Crystal  System  Functional  Remark  Result
clean Cu(111)  reaction Al(iBu)3 → Al(iBu)2* + iBu* (Al(iBu)3 = triisobutylaluminium) at a full inhibitor layer of aniline (bound by aniline → C6H6N* + ½ H2; 5.4 per nm²), less one molecule per cell,, slab cell with a surface area of 1.48 nm²  rev-vdW-DF2//r²SCAN+rVV10  not checked against measurements; a surface atom is drawn up, over an unknown barrier; from a constrained structure, not a true saddle  ΔE‡ relative to the separated reactants 1.71 eV; E_TS − E_IS, with the adsorbed state as initial state (IS) 2.34 eV; increase in TS energy caused by the inhibitor, relative to the uninhibited surface, each at its best site 2.88 eV
clean Ru(0001)  reaction [C5H6O2]H* + CoCp2 → [C5H6O2]Co(C5H5)* + CpH (CoCp2 = bis(cyclopentadienyl)cobalt) at a full inhibitor layer of acetylacetone (enol) (bound by Hacac → C5H7O2* + ½ H2; 2.5 per nm²), less one molecule per cell,, slab cell with a surface area of 1.57 nm²  optB88-vdW//r²SCAN+rVV10  not checked against measurements; a structure isn't fully relaxed; from a constrained structure, not a true saddle  ΔE‡ relative to the separated reactants 1.63 eV; E_TS − E_IS, with the adsorbed state as initial state (IS) 2.89 eV
amorphous HfO2 film surface with an areal OH density of 6.7/nm²  reaction [C4H9S]* + ZrCp(NMe2)3 → NMe2* + [C4H9S]Zr(C5H5)(NMe2)2 (ZrCp(NMe2)3 = (cyclopentadienyl)tris(dimethylamido)zirconium) at a full inhibitor layer of butanethiol (bound by BuSH + OH* → C4H9S* + H2O; 3.3 per nm²), slab cell with a surface area of 1.19 nm²  ωB97M-V//r²SCAN+rVV10  not checked against measurements; from a constrained structure, not a true saddle; one patch of a glass that a learned potential made  ΔE‡ relative to the separated reactants 0.06 eV; E_TS − E_IS, with the adsorbed state as initial state (IS) 1.06 eV
amorphous SiO2 film surface with an areal OH density of 4.1/nm²  reaction O-H* + Ir(MeCp)(chd) → O-Ir(MeCp)(chd·H)* (Ir(MeCp)(chd) = (1,3-cyclohexadiene)(methylcyclopentadienyl)iridium) at a full inhibitor layer of (dimethylamino)trimethylsilane (bound by SiMe3(NMe2) + H* → SiC3H9* + C2H7N; 2.8 per nm²), less one molecule per cell,, slab cell with a surface area of 1.45 nm²  r²SCAN+rVV10  not checked against measurements; one patch of a glass that a learned potential made; the slab has a lower form  ΔE‡ relative to the separated reactants 1.47 eV; E_TS − E_IS, with the adsorbed state as initial state (IS) 2.18 eV; increase in TS energy caused by the inhibitor, relative to the uninhibited surface, each at its best site 1.54 eV; final-state energy with products adsorbed, relative to reactants at infinite separation 0.52 eV
clean W(110)  reaction Hf(NMe2)4 → Hf(NMe2)3* + NMe2* (Hf(NMe2)4 = tetrakis(dimethylamido)hafnium) at a full inhibitor layer of aniline (bound by aniline → C6H6N* + ½ H2; 2.7 per nm²), less one molecule per cell,, slab cell with a surface area of 1.48 nm²  rev-vdW-DF2//r²SCAN+rVV10  not checked against measurements; from a constrained structure, not a true saddle  ΔE‡ relative to the separated reactants 0.56 eV; E_TS − E_IS, with the adsorbed state as initial state (IS) 1.43 eV; increase in TS energy caused by the inhibitor, relative to the uninhibited surface, each at its best site 3.56 eV
TiN (100), bare  reaction Co(CO)3(NO) → Co(CO)3* + NO*, slab cell with a surface area of 1.16 nm²  rev-vdW-DF2//r²SCAN+rVV10  r2SCAN+rVV10 missed its lab check on barriers; the saddle may be that of another motion  ΔE‡ relative to the separated reactants -0.74 eV